Simulation summary

At the SevenNet-0 (machine-learned potential) level, Ba2ZrTiO6 (space group Fm-3m) shows an energy relative to the P4/mmm phase of -17.55 meV/atom. At the SevenNet-0 (machine-learned potential) level, Sr₂SnTiO₆ (space group Fm3̄m) shows an energy relative to the P4/mmm phase of -7.57 meV/atom. At the PW91 level, HfTiO4 (space group Cmmm) (remark: doubtful: it includes the strain energy of another functional's geometry) shows an energy relative to the P4/mmm phase of -170.6 meV/atom. According to LDA+U, CdCoO₃ (space group P4/mmm) (started as P4/mbm) (remark: doubtful: it includes the strain energy of another functional's geometry) has an energy relative to the P4/mmm phase of 0.21 meV/atom. At the PBE level, NiFe (space group Pm3̄m) (remark: doubtful: it includes the strain energy of another functional's geometry) shows an energy relative to the P4/mmm phase of 144.9 meV/atom. At the LAK level, ordered PbZr₀.₅Ti₀.₅O₃ (space group P4/mmm) (started as Pmmm) shows an energy relative to the P4/mmm phase of 0.00 meV/atom. At the RPBE level, NaPb (space group R3̄m) (remark: doubtful) shows an energy relative to the P4/mmm phase of 46.14 meV/atom. At the LDA level, Ba2SnTiO6 (space group P4/mmm) (started as Pmm2) (remark: doubtful: it includes the strain energy of another functional's geometry) shows an energy relative to the P4/mmm phase of 0.07 meV/atom. At the optB88-vdW level, RuIr (space group Pm3̄m) (remark: doubtful: it includes the strain energy of another functional's geometry) shows an energy relative to the P4/mmm phase of 621.1 meV/atom. At the PBE+rVV10L level, Pb₂SnTiO₆ (space group R3m) (remark: doubtful: it includes the strain energy of another functional's geometry) shows an energy relative to the P4/mmm phase of -23.98 meV/atom. According to MACE-MPA-0 (machine-learned potential), LiInO₂ (space group P6₃/mmc) has an energy relative to the P4/mmm phase of -305.7 meV/atom. At the rigid-ion Morse (force field) level, ordered CaZr₀.₅Ti₀.₅O₃ (space group Amm2) (remark: doubtful: it relaxed to a cell whose proportions differ from the given one's by over 8%) shows an energy relative to the P4/mmm phase of -0.04 meV/atom. According to r2SCAN, Sr₂ZrRuO₆ (space group P4/mmm) (started as P4mm) (remark: doubtful: it includes the strain energy of another functional's geometry) has an energy relative to the P4/mmm phase of 0.01 meV/atom. At the optB88-vdW level, LiCuH₂ (space group R3̄m) (started as R-3m) (remark: doubtful: it includes the strain energy of another functional's geometry) shows an energy relative to the P4/mmm phase of -49.38 meV/atom. According to PBEsol, BiSb (space group R3m) has an energy relative to the P4/mmm phase of -50.96 meV/atom. According to PBEsol, cubic ScPb₂TaO₆ has an energy relative to the P4/mmm phase of -21.45 meV/atom. At the MACE-MPA-0 (machine-learned potential) level, InAs (space group Cmcm) (remark: doubtful) shows an energy relative to the P4/mmm phase of -215.6 meV/atom. According to PET-OMat-S (machine-learned potential), β-NbRu has an energy relative to the P4/mmm phase of 13.46 meV/atom. According to PBEsol+D3, KLaSn₂O₆ (space group Fm3̄m) has an energy relative to the P4/mmm phase of 116.0 meV/atom. At the WC level, NiPd (space group R-3m) (remark: doubtful: it includes the strain energy of another functional's geometry) shows an energy relative to the P4/mmm phase of 32.98 meV/atom. At the r2SCAN level, ordered SrZr₀.₅Ti₀.₅O₃ (space group P4mm) (remark: doubtful: it includes the strain energy of another functional's geometry) shows an energy relative to the P4/mmm phase of 6.24 meV/atom. At the rigid-ion Morse (force field) level, ordered Ba₀.₅Ca₀.₅ZrO₃ (space group Imm2) shows an energy relative to the P4/mmm phase of -22.58 meV/atom. At the PBEsol level, ordered Hf₀.₅Zr₀.₅O₂ (space group Cmmm) (remark: doubtful: it includes the strain energy of another functional's geometry) shows an energy relative to the P4/mmm phase of 7.78 meV/atom. According to MS2, MgIn₃ (space group I4/mmm) (remark: doubtful: it includes the strain energy of another functional's geometry) has an energy relative to the P4/mmm phase of -17.66 meV/atom. At the r2SCAN level, Pb2HfTiO6 (space group P4/mmm) (started as Pmmm) shows an energy relative to the P4/mmm phase of 0.00 meV/atom. At the PBE level, Sr₂HfSnO₆ (space group I4/m) (remark: doubtful: it includes the strain energy of another functional's geometry) shows an energy relative to the P4/mmm phase of -35.50 meV/atom. According to r2SCAN, BaPd₂P₂ (space group I4/mmm) (started as C2/m) has an energy relative to the P4/mmm phase of 45.68 meV/atom. According to WC, PbBi (space group Pm3̄m) (remark: doubtful: it includes the strain energy of another functional's geometry) has an energy relative to the P4/mmm phase of 2.91 meV/atom. According to PBE, BaSrTi2O6 (space group Fm-3m) has an energy relative to the P4/mmm phase of 6.61 meV/atom. At the MEAM (force field) level, L11 NiCu (space group R3̄m) shows an energy relative to the P4/mmm phase of -6.07 meV/atom. According to PBE, β-TaRu (remark: doubtful: it includes the strain energy of another functional's geometry) has an energy relative to the P4/mmm phase of 34.83 meV/atom. At the SevenNet-0 (machine-learned potential) level, Sr2HfTiO6 (space group I4/m) shows an energy relative to the P4/mmm phase of -19.91 meV/atom.